DFT results

Crystal & Symmetry & Functional & Result \\
\hline
triiron aluminide (Fe$_{3}$Al) & Pm$\bar{3}$n & r2SCAN meta-GGA & electrons per atom (filled shells, Fe 3d) 6.8; band centre from the Fermi level (filled shells, Fe 3d) -2.50 eV; electrons per atom (filled shells, Al 3p) 2.7; band centre from the Fermi level (filled shells, Al 3p) -3.54 eV \\
LuBa$_{3}$B$_{9}$O$_{18}$ & P6$_{3}$/m & r2SCAN meta-GGA & electrons per atom (filled shells, Ba 5p) 5.9; band centre from the valence band top (filled shells, Ba 5p) -10.03 eV; electrons per atom (filled shells, Lu 5d) 1.1; band centre from the valence band top (filled shells, Lu 5d) -2.76 eV; electrons per atom (filled shells, Lu 4f) 14; band centre from the valence band top (filled shells, Lu 4f) -1.05 eV \\
C$_{11}$H$_{20}$Cl$_{2}$GeN$_{2}$ & Cc & r2SCAN+rVV10 & electrons per atom (filled shells, Ge 4p) 1.6; band centre from the valence band top (filled shells, Ge 4p) -2.17 eV; electrons per atom (filled shells, C 2p) 2.9; band centre from the valence band top (filled shells, C 2p) -4.83 eV; electrons per atom (filled shells, Cl 3p) 5.5; band centre from the valence band top (filled shells, Cl 3p) -2.11 eV \\
Gd$_{2}$RbCsTe$_{4}$ & P$\bar{6}$m2 & r2SCAN+rVV10 & electrons per atom (filled shells, Cs 5p) 6.0; band centre from the valence band top (filled shells, Cs 5p) -8.60 eV; electrons per atom (filled shells, Rb 4p) 6.0; band centre from the valence band top (filled shells, Rb 4p) -11.08 eV; electrons per atom (filled shells, Gd 5d) 1.8; electrons per atom (filled shells, Gd 4f) 7.1 \\
AgMg$_{8}$Sc$_{2}$ & P4/mmm & r2SCAN meta-GGA & electrons per atom (filled shells, Sc 3d) 2.3; band centre from the Fermi level (filled shells, Sc 3d) -0.93 eV; electrons per atom (filled shells, Ag 4d) 9.9; band centre from the Fermi level (filled shells, Ag 4d) -5.39 eV \\
GaPdCu$_{2}$ & P4/mmm & r2SCAN meta-GGA & electrons per atom (filled shells, Cu 3d) 9.7; band centre from the Fermi level (filled shells, Cu 3d) -3.20 eV; electrons per atom (filled shells, Pd 4d) 9.4; band centre from the Fermi level (filled shells, Pd 4d) -3.78 eV; electrons per atom (filled shells, Ga 4s) 1.3; band centre from the Fermi level (filled shells, Ga 4s) -7.21 eV \\
Sn$_{3}$AlZr$_{12}$ & P4/mmm & r2SCAN meta-GGA & electrons per atom (filled shells, Sn 5p) 3.1; band centre from the Fermi level (filled shells, Sn 5p) -3.07 eV \\
MnPdAl2 & P4/mmm & r2SCAN meta-GGA & electrons per atom (filled shells, Mn 3d) 5.8; band centre from the Fermi level (filled shells, Mn 3d) -2.79 eV; electrons per atom (filled shells, Pd 4d) 9.3; band centre from the Fermi level (filled shells, Pd 4d) -4.22 eV; electrons per atom (filled shells, Al 3p) 2.3; band centre from the Fermi level (filled shells, Al 3p) -4.07 eV \\
Sr2AmNbO6 & P21/c & r2SCAN meta-GGA & electrons per atom (filled shells, Am 6d) 1.3; band centre from the valence band top (filled shells, Am 6d) -4.66 eV; electrons per atom (filled shells, Am 5f) 6.2; band centre from the valence band top (filled shells, Am 5f) -0.86 eV; electrons per atom (filled shells, Nb 4d) 2.5; band centre from the valence band top (filled shells, Nb 4d) -5.58 eV \\
In$_{2}$BiTe$_{3}$ & Immm & r2SCAN+rVV10 & electrons per atom (filled shells, Bi 6s) 2.0; band centre from the Fermi level (filled shells, Bi 6s) -11.21 eV; electrons per atom (filled shells, Bi 6p) 2.7; band centre from the Fermi level (filled shells, Bi 6p) -3.65 eV; electrons per atom (filled shells, In 5s) 1.6; band centre from the Fermi level (filled shells, In 5s) -4.43 eV \\
Ba3Ru2O7 & Cmmm & r2SCAN+rVV10 & electrons per atom (filled shells, Ba 5p) 5.9; band centre from the Fermi level (filled shells, Ba 5p) -12.59 eV; electrons per atom (filled shells, Ru 4d) 5.9; band centre from the Fermi level (filled shells, Ru 4d) -4.10 eV; electrons per atom (filled shells, O 2p) 5.0; band centre from the Fermi level (filled shells, O 2p) -4.09 eV \\
ScCeO$_{2}$Se & P4mm & r2SCAN meta-GGA & electrons per atom (filled shells, O 2p) 4.9; band centre from the valence band top (filled shells, O 2p) -5.06 eV; electrons per atom (filled shells, Se 4p) 4.8; band centre from the valence band top (filled shells, Se 4p) -3.25 eV \\
BaSn2O3 & Cmcm & r2SCAN meta-GGA & electrons per atom (filled shells, O 2p) 5.1; band centre from the valence band top (filled shells, O 2p) -3.43 eV \\
Sn$_{2}$CuNi & P2$_{1}$/m & r2SCAN meta-GGA & electrons per atom (filled shells, Ni 3d) 9.0; band centre from the Fermi level (filled shells, Ni 3d) -1.88 eV; electrons per atom (filled shells, Cu 3d) 9.7; band centre from the Fermi level (filled shells, Cu 3d) -3.47 eV; electrons per atom (filled shells, Sn 5s) 1.6; band centre from the Fermi level (filled shells, Sn 5s) -7.27 eV \\
ZnMg$_{2}$Sc & Cmcm & r2SCAN meta-GGA & electrons per atom (filled shells, Sc 3d) 2.3; band centre from the Fermi level (filled shells, Sc 3d) -1.14 eV; electrons per atom (filled shells, Zn 3d) 10; band centre from the Fermi level (filled shells, Zn 3d) -7.09 eV \\
huntite CaMg$_{3}$C$_{4}$O$_{12}$ & - & r2SCAN meta-GGA & electrons per atom (filled shells, C 2p) 1.4; band centre from the valence band top (filled shells, C 2p) -6.09 eV; electrons per atom (filled shells, O 2p) 4.9; band centre from the valence band top (filled shells, O 2p) -3.23 eV \\
Ta$_{7}$BiO$_{19}$ & P6$_{3}$22 & r2SCAN meta-GGA & electrons per atom (filled shells, Bi 6s) 1.9; band centre from the valence band top (filled shells, Bi 6s) -7.97 eV; electrons per atom (filled shells, Bi 6p) 1.1; band centre from the valence band top (filled shells, Bi 6p) -3.58 eV; electrons per atom (filled shells, Ta 5d) 2.3; band centre from the valence band top (filled shells, Ta 5d) -3.90 eV \\
GaCa$_{2}$F$_{7}$ & Pnma & r2SCAN meta-GGA & electrons per atom (filled shells, Ga 4s) 0.4; band centre from the valence band top (filled shells, Ga 4s) -4.78 eV; electrons per atom (filled shells, Ga 4p) 0.5; band centre from the valence band top (filled shells, Ga 4p) -2.86 eV; electrons per atom (filled shells, F 2p) 5.7; band centre from the valence band top (filled shells, F 2p) -1.29 eV \\
CoFeZr$_{6}$ & Amm2 & r2SCAN meta-GGA & electrons per atom (filled shells, Zr 4d) 3.1; band centre from the Fermi level (filled shells, Zr 4d) -1.60 eV; electrons per atom (filled shells, Fe 3d) 6.9; band centre from the Fermi level (filled shells, Fe 3d) -1.96 eV; electrons per atom (filled shells, Co 3d) 7.9; band centre from the Fermi level (filled shells, Co 3d) -2.16 eV \\
C$_{12}$H$_{14}$O$_{2}$S & P$\bar{1}$ & r2SCAN+rVV10 & electrons per atom (filled shells, S 3p) 2.8; band centre from the valence band top (filled shells, S 3p) -4.94 eV \\
Tb$_{2}$CuGe$_{4}$O$_{12}$ & P$\bar{1}$ & r2SCAN+U & electrons per atom (filled shells, Tb 5d) 1.1; band centre from the valence band top (filled shells, Tb 5d) -2.82 eV; electrons per atom (filled shells, Cu 3d) 9.2; band centre from the valence band top (filled shells, Cu 3d) -3.02 eV; electrons per atom (filled shells, Ge 4s) 0.5; band centre from the valence band top (filled shells, Ge 4s) -7.40 eV \\
Pt$_{15}$MoMg$_{4}$ & P4/mmm & r2SCAN meta-GGA & electrons per atom (filled shells, Mo 4d) 5.1; band centre from the Fermi level (filled shells, Mo 4d) -3.58 eV; electrons per atom (filled shells, Pt 5d) 9.0; band centre from the Fermi level (filled shells, Pt 5d) -3.47 eV \\
LiAc2TaS6 & R-3 & r2SCAN meta-GGA & electrons per atom (filled shells, Ac 6d) 1.7; electrons per atom (filled shells, Ac 5f) 0.4; band centre from the valence band top (filled shells, Ac 5f) -2.59 eV; electrons per atom (filled shells, Ta 5d) 3.4; electrons per atom (filled shells, S 3p) 4.7; band centre from the valence band top (filled shells, S 3p) -2.54 eV \\
IrY$_{2}$Ge & P2$_{1}$/m & r2SCAN meta-GGA & electrons per atom (filled shells, Y 4d) 2.0; band centre from the Fermi level (filled shells, Y 4d) -2.06 eV; electrons per atom (filled shells, Ir 5d) 8.1; band centre from the Fermi level (filled shells, Ir 5d) -2.41 eV; electrons per atom (filled shells, Ge 4s) 1.4; band centre from the Fermi level (filled shells, Ge 4s) -8.59 eV \\
MoO$_{2}$Cl$_{2}$·H$_{2}$O & Pmn2$_{1}$ & r2SCAN+rVV10 & electrons per atom (filled shells, Cl 3p) 5.3; band centre from the valence band top (filled shells, Cl 3p) -1.04 eV \\
CuBiSrS$_{3}$ & P2$_{1}$/m & r2SCAN meta-GGA & electrons per atom (filled shells, Bi 6s) 2.0; band centre from the valence band top (filled shells, Bi 6s) -10.79 eV; electrons per atom (filled shells, Bi 6p) 2.1; electrons per atom (filled shells, Cu 3d) 9.8; band centre from the valence band top (filled shells, Cu 3d) -1.94 eV; electrons per atom (filled shells, S 3p) 5.0 \\
GaAl2 & Fddd & r2SCAN meta-GGA & electrons per atom (filled shells, Ga 4s) 1.2; band centre from the Fermi level (filled shells, Ga 4s) -5.74 eV; electrons per atom (filled shells, Ga 4p) 2.1; band centre from the Fermi level (filled shells, Ga 4p) -4.32 eV; electrons per atom (filled shells, Al 3p) 1.9; band centre from the Fermi level (filled shells, Al 3p) -4.65 eV \\
cubic Pb2ScTaO6 & Fm-3m & r2SCAN meta-GGA & electrons per atom (filled shells, Pb 6s) 1.9; band centre from the valence band top (filled shells, Pb 6s) -5.86 eV; electrons per atom (filled shells, Pb 6p) 0.8; band centre from the valence band top (filled shells, Pb 6p) -3.02 eV; electrons per atom (filled shells, Sc 3d) 1.2; band centre from the valence band top (filled shells, Sc 3d) -2.90 eV \\
Y3Au4Ge2Si2 & Immm & r2SCAN meta-GGA & electrons per atom (filled shells, Y 4d) 2.2; band centre from the Fermi level (filled shells, Y 4d) -3.04 eV; electrons per atom (filled shells, Au 5d) 9.6; band centre from the Fermi level (filled shells, Au 5d) -5.65 eV; electrons per atom (filled shells, Ge 4s) 1.4; band centre from the Fermi level (filled shells, Ge 4s) -9.28 eV \\
Pu$_{2}$KCl$_{7}$ & Cmmm & r2SCAN+U & electrons per atom (filled shells, K 3p) 6.0; band centre from the valence band top (filled shells, K 3p) -13.46 eV; electrons per atom (filled shells, Pu 6d) 1.8; electrons per atom (filled shells, Pu 5f) 5.2; band centre from the valence band top (filled shells, Pu 5f) -0.54 eV; electrons per atom (filled shells, Cl 3p) 5.4 \\
Al$_{5}$Ag$_{5}$La$_{2}$ & Pmmm & r2SCAN meta-GGA & electrons per atom (filled shells, La 5d) 2.3; band centre from the Fermi level (filled shells, La 5d) -2.23 eV; electrons per atom (filled shells, La 4f) 0.1; band centre from the Fermi level (filled shells, La 4f) -1.94 eV; electrons per atom (filled shells, Ag 4d) 9.7; band centre from the Fermi level (filled shells, Ag 4d) -5.61 eV \\
Sc4GaN2S & P-6m2 & r2SCAN meta-GGA & electrons per atom (filled shells, Sc 3d) 1.6; band centre from the Fermi level (filled shells, Sc 3d) -2.91 eV; electrons per atom (filled shells, Ga 4s) 1.3; band centre from the Fermi level (filled shells, Ga 4s) -5.67 eV; electrons per atom (filled shells, Ga 4p) 2.3; band centre from the Fermi level (filled shells, Ga 4p) -1.77 eV \\